{"compound": "HZO", "space_group": "Pc", "system": "(Ti_Hf–Sr_Hf) defect complex, polar orthorhombic phase, Hf and Zr in alternate (001) planes, charge -1, spin 1/2, about C1 symmetry, nucleus: Ti with 6 O at 1.77 to 2.22 Å, part of the defect, 3.87 Å from the atom with the most spin", "method": "HSE06", "remark": "transition-metal guests' couplings missed their lab check; this charge is never the stable one", "A_iso(⁴⁷Ti) [MHz]": 0.01, "⁴⁷Ti anisotropic hyperfine coupling b (A∥ = a + 2b) [MHz]": -0.05}
{"compound": "rutile titanium dioxide", "system": "Cr_Ti, charge -1, spin 3/2, about D2h symmetry, nucleus: Ti with 6 O at 1.93 to 2.02 Å, 3.54 Å from the atom with the most spin, mean of 4 alike", "method": "HSE06", "remark": "hardly checked against measurements for such a metal", "A_iso(⁴⁷Ti) [MHz]": -0.43, "⁴⁷Ti anisotropic hyperfine coupling b (A∥ = a + 2b) [MHz]": -0.15}
{"compound": "zircon-type hafnium silicate", "system": "(Ti_Hf–Al_Si) defect complex, charge 0, spin 1/2, about Cs symmetry, nucleus: Ti with 8 O at 1.93 to 2.31 Å, part of the defect, 2.12 Å from the atom with the most spin", "method": "HSE06", "remark": "transition-metal guests' couplings missed their lab check", "A_iso(⁴⁷Ti) [MHz]": 2.90, "⁴⁷Ti anisotropic hyperfine coupling b (A∥ = a + 2b) [MHz]": -0.10}
{"compound": "tetragonal SrTiO3", "space_group": "I4/mcm", "system": "Ni on Ti's site, charge -1, spin 1/2, about C1 symmetry, nucleus: Ti with 6 O at 1.84 to 2.04 Å, 3.88 Å from the atom with the most spin, mean of 2 alike", "method": "PBEsol on HSE06 geometries", "remark": "hardly checked against measurements for such a metal; some of the distortion may be the host's own", "A_iso(⁴⁷Ti) [MHz]": -8.93, "⁴⁷Ti anisotropic hyperfine coupling b (A∥ = a + 2b) [MHz]": -1.47}
{"compound": "4H-silicon carbide", "system": "(Ti_Si–S_C) defect complex, 4H polytype, charge +1, spin 1/2, on the quasi-cubic site of C and the quasi-cubic site of Si, about Cs symmetry, nucleus: Ti with 4 C at 1.97 to 2.40 Å, 1 S at 2.39 Å and 1 Si at 2.64 Å, part of the defect and with the most spin", "method": "r2SCAN on HSE06 geometries", "remark": "transition-metal guests' couplings missed their lab check; not fully relaxed; much of the isotropic part may be the PAW potential's error; the orbital term is left out, and may be large; in a test radical the isotropic part was over 25% off the all-electron value", "A_iso(⁴⁷Ti) [MHz]": 20.1}
{"compound": "m-hafnium oxide", "system": "(Ti_Hf–Al_Hf) defect complex, charge 0, spin 1/2, about C1 symmetry, nucleus: Ti with 7 O at 1.89 to 2.31 Å, part of the defect, 2.24 Å from the atom with the most spin", "method": "r2SCAN on HSE06 geometries", "remark": "transition-metal guests' couplings missed their lab check; a lower, rearranged state exists; in a test radical the isotropic part was over 25% off the all-electron value", "A_iso(⁴⁷Ti) [MHz]": 3.42, "⁴⁷Ti anisotropic hyperfine coupling b (A∥ = a + 2b) [MHz]": -0.13}